DFT results

Formula, Space group, System, Functional, Remark, Result
a free-standing (101) film of 5 cation layers cut from non-polar orthorhombic (Pbcn) HfO2, -, "indexed on a 4.9 × 5.7 × 5.2 Å cell, bare", one-shot HSE06 on r2SCAN+rVV10 orbitals and geometries, not checked against measurements, E_surf (mean of both faces) 1.7 J/m^2; energy above the bulk monoclinic (P21/c) polymorph 919.9 meV per cation; parent bulk phase energy with the monoclinic (P21/c) bulk set to zero 65.4 meV per cation
HfSi, No. 62, "(100) surface, outer planes as cut: Si/Si/Hf/Hf at depths of 0.0/0.6/1.5/2.5 Å, axes: 6.9 × 3.8 × 5.2 Å", r2SCAN+rVV10//rev-vdW-DF2, not checked against measurements, E_surf (at mid-range chemical potentials) 2.4 J/m^2
"freestanding ZrO₂ membrane with (110) faces and 8 cation layers, derived from the polar oIII polymorph (Pca2_1)", -, "polar axis c, in-plane lattice relaxed, with areas as cut, bare", PBEsol on r2SCAN+rVV10 geometries, not checked against measurements, E_surf (mean of both faces) 1.5 J/m^2; energy above the bulk monoclinic (P21/c) polymorph 491.5 meV per cation; parent bulk phase energy with the monoclinic (P21/c) bulk set to zero 52.3 meV per cation; magnitude of the vacuum-level offset between the two faces 0.00 eV
"unsupported MgO(210) film (NaCl structure, Fm-3m, 5 cation layers)", -, bare, LDA on r2SCAN+rVV10 geometries, not checked against measurements, E_surf (mean of both faces) 2.0 J/m^2; energy relative to the bulk rock salt (Fm-3m) phase 999.8 meV per cation; magnitude of the vacuum-level offset between the two faces 0.00 eV